First-principles data

Al3Lu (Pm-3m), randomly placed Al vacancies, 5.8 per 100 lattice sites, or 8% of the Al sites by GGA-PBEsol => typical distance from Lu to the nearest Lu 4.10 Å, typical distance from Lu to the nearest Al 2.92 Å, typical distance from Al to the nearest Al 2.90 Å
LuSi (Cmcm), randomly placed Lu vacancies, 6.2 per 100 lattice sites, or 12% of the Lu sites by GGA-PBEsol => typical distance from Lu to the nearest Lu 3.41 Å, typical distance from Lu to the nearest Si 2.83 Å, typical distance from Si to the nearest Si 2.42 Å
Al₂Lu (No. 227), chemical (antisite) disorder, LRO parameter 0.01, ordered = 1, random = 0 by GGA-PBEsol (remark: the lattice partly rebuilt itself on relaxing; a cell changed shape, which a film might not allow) => typical distance from Lu to the nearest Lu 3.29 Å, typical distance from Lu to the nearest Al 2.91 Å, typical distance from Al to the nearest Al 2.65 Å